Simulation summary

At the DFT (r2SCAN) level, a Si vacancy with added 3 H near the interface of nitrided SiO2 on 4H-SiC(11-20) (2.2 Å into the 4H-SiC from interface 1) (remark: one site in one model; one charge is only metastable; the same calculation in HSE06 missed its lab check) shows a (+1/0) charge transition level above the VBM of 4H-SiC of -0.05 eV.